Formula  Space group  Case  Functional  Remark  Result
Sc$_4$WRu$_5$ intermetallic  P4/mmm  (101) surface plane, film 12.3 angstroms in thickness  r2SCAN meta-GGA  -  specific surface energy 2.4 J/m^2
SSeSiSn$_2$Te$_2$  Cm  -  HSE06 hybrid DFT  doubtful: the cell and its end members may not have kept one structure  energy relative to the composition-weighted average of Sn$_2$SiSe$_3$S and Sn$_2$SiTe$_3$S in their Cm forms 18.3 meV/atom
VSe$_5$ (vanadium selenide)  -  Mo$_{\mathrm{V}}$ in a sheet, substituted fraction x = 1/6  r2SCAN meta-GGA  doubtful  electron work function 4.5 eV
Sr$_2$CuF$_6$ (strontium copper fluoride)  Cmce  -  DD-RSH-CAM  -  calculated electronic gap between occupied and empty levels 11.54 eV; maximum local spin moment 0.919 μB